Computed values

Ba3FeSbO7 (I4mm) by HSE06 → calculated smallest direct band-gap energy Eg,dir 2.90 eV, calculated band gap with SOC 2.47 eV
Rh5Ga4Ge (P4/mmm) by r2SCAN → optical absorption per unit volume of a small spherical particle in water between 400 and 700 nm 16 μm²/μm³, optical absorption per unit volume of a small spherical particle in water between 700 and 1350 nm 6.8 μm²/μm³